| formula | space group | system | functional | result |
|---|---|---|---|---|
| LaCu3 | R-3m | (10-11) surface | r²SCAN+rVV10 | WF 2.67 eV |
| Rb2NaLiSr4I12 | No. 12 | - | r²SCAN+rVV10 | bulk modulus B 12 GPa |